Simulation summary

Within DFT (r2SCAN), orthorhombic C4IrZr6 (#63) is found to have an interband contribution to ε2 at 0.5 eV of 74, an interband contribution to ε2 at 0.75 eV of 50, an interband contribution to ε2 at 1 eV of 39, an interband contribution to ε2 at 1.25 eV of 26, an interband contribution to ε2 at 1.5 eV of 23 and an interband contribution to ε2 at 2 eV of 13.
tetragonal AuCu2Pd (#123) was studied in DFT (r2SCAN), where its real permittivity ε′ at 633 nm equals -9.6 and its absorptive part ε2 of the complex permittivity for 633 nm light equals 17.